YIr2GaSi [P4/nmm, No. 129], (100) face, 4.1 Å film; r²SCAN; calculated band gap 0.00 eV